Calculated properties

gaseous SnCl2(OH)2, name: dichlorodihydroxotin / binary-encounter-Bethe (BEB) theory on Hartree-Fock orbitals with an ωB97M-V threshold (remark: not checked against measurements) / total ionization cross section at an incident electron energy of 200 eV: 9.52 Å² / total ionization cross section at an incident electron energy of 500 eV: 5.66 Å² / total ionization cross section at an incident electron energy of 1000 eV: 3.45 Å²
4H-SiC (space group P63mc), Pt on C's site, on the 2a site with 4 Si neighbours at a mean 1.89 Å / r²SCAN / number of unpaired electrons (q = +2): 0.0 / number of unpaired electrons (q = +1): 1 / number of unpaired electrons (q = 0): 0.0 / m_loc(Pt), q = +1, PAW-sphere projection: 0.10 μB
amorphous SiO2 with a methylated surface, used as a model of SiOCH, having 2.8 Si-CH3 and 1.4 OH per square nanometer, reaction C-H* + RuO4 → C-(RuO4·H)* at a full inhibitor layer of HCOOH (bound by HCOOH + OH* → CHO2* + H2O; 1.4 per nm²), less one molecule per cell,, 1.45 nm² surface unit cell, gas-phase pressure of 10 Pa / transition-state theory on HSE06-D3(BJ)//r2SCAN+rVV10 (remark: not checked against measurements; one patch of a glass that a learned potential made; the product can fall back, so it assumes a further step that takes 1 s; the slab may have a lower form; with estimated vibrations) / common logarithm of the net per-site reaction rate in s⁻¹ at 150 °C, competition from other reactions ignored: -7.1 / common logarithm of the net per-site reaction rate in s⁻¹ at 250 °C, competition from other reactions ignored: -5.7 / common logarithm of the net per-site reaction rate in s⁻¹ at 350 °C, competition from other reactions ignored: -4.8
Ni on the Co site at the Σ11 (113)[1-10] symmetric tilt grain boundary of fluorite-structured CoSi2, number of solute atoms per unit GB area = 1.07 nm⁻² / r²SCAN (remark: the solute's site lies off the boundary plane) / shortest Ni-Si contact: 2.32 Å / shortest Ni-Co contact: 2.53 Å / extra boundary-normal displacement of the grains compared with the clean boundary (positive = expansion): 0.00 Å
hydrolytic scission of the Si–N linkage of Si(NHSiH3)3-NH2, a molecular model of silicon nitride, facilitated by 1,2-diaminoethane in aqueous medium, 3 additional explicit H₂O, etchant at 1 mol L⁻¹, associative reaction path / r2SCAN-D4/SMD//B3LYP-D4 (remark: this method missed its lab check; in ωB97M-V/SMD it lies below a neighboring minimum, so is no barrier from that side) / G(TS3, Si-N breaking) − ΣG(isolated reactants) at 25 °C: 12.1 kJ mol⁻¹
polar orthorhombic (Pca21) Hf0.5Zr0.5O2 with Sr on 3.12% of the cation sites and compensating vacancies on 1.56% of the O sites, (001) film at -1% biaxial strain, one quasi-random Zr16Hf15SrO63 cell, single domain, axis 1 the long one and 3 along the polarization as counted from fluorite / LDA (remark: not checked against measurements) / piezoelectric strain coefficient d33,f of a clamped thin film, normal to the film plane: -3.58 pm/V
gas-phase dissociative ionization e⁻ + Nb(NMe2)5 → Nb(NMe2)4 + NMe2⁺ + 2 e⁻ / r2SCAN-D4//ωB97X-D3(BJ) (remark: not checked against measurements; a ground state's spin is unsure; the ion is taken intact, though it has a lower isomer) / thermodynamic threshold energy at 0 K: 10.74 eV
polar orthorhombic (Pca21) HfO2 with 12.5% Ce on the cation sites, the dopants filling adjacent cation planes in turn, normal to the a axis, stress-free Hf28Ce4O64 supercell, uniform polarization switching through the Pbcm phase, oxygen passing through the cation planes / HSE06 on r2SCAN+rVV10 geometries (remark: not checked against measurements) / ferroelectric switching barrier: 187.1 meV per formula unit